Re1 V1 Zr1 (Imma)
functional: DFT-PBEsol
density of states within about 0.4 eV of the Fermi level: 0.674 states/eV per atom

Sn6SiGe (P-4m2), 1 + 1 superlattice
functional: DFT (LDA)
density of states within about 0.4 eV of the Fermi level: 0.084 states/eV per atom

Ti2Mo2CN3 (P3m1)
functional: DFT-PBEsol
remark: doubtful
density of states within about 0.4 eV of the Fermi level: 0.586 states/eV per atom
spin polarisation near the Fermi level: -5.42 %
largest spin moment on one atom: 0.361 μB

Hf1 N3 Nb1 Zr1 (P3m1)
functional: DFT-PBEsol
density of states within about 0.4 eV of the Fermi level: 0.354 states/eV per atom

Mo1 N2 V1 (P3̄m1)
functional: DFT (LDA)
density of states within about 0.4 eV of the Fermi level: 0.472 states/eV per atom

C1 Hf2 N1 (C2/m)
functional: r2SCAN+rVV10
density of states within about 0.4 eV of the Fermi level: 0.214 states/eV per atom

C4 Mo1 Si2 W1 (P3m1), m/n superlattice, m = 1, n = 1
functional: PBE+SOC
density of states within about 0.4 eV of the Fermi level: 0.422 states/eV per atom

BaSrMo2O6 (P4/mmm)
functional: PW91
density of states within about 0.4 eV of the Fermi level: 0.378 states/eV per atom

K1 O1 Se1 Tl1 (Pmm2)
functional: PBE+D3
density of states within about 0.4 eV of the Fermi level: 0.272 states/eV per atom

Ge1 Pb1 Si2 Ti4 (Pmmm), m/n superlattice, m = 1, n = 1
functional: DFT-r2SCAN
remark: doubtful: the cell's symmetry or starting geometry may have kept it from a lower structure
density of states within about 0.4 eV of the Fermi level: 0.608 states/eV per atom

B4 Co1 Fe1 Pd1 Pt1 (Pm), m/n superlattice, m = 1, n = 1
functional: DFT-r2SCAN
density of states within about 0.4 eV of the Fermi level: 0.272 states/eV per atom

C2 Hf3 N2 Zr3 (Pm), m/n superlattice, m = 1, n = 1
functional: DFT-r2SCAN
density of states within about 0.4 eV of the Fermi level: 0.448 states/eV per atom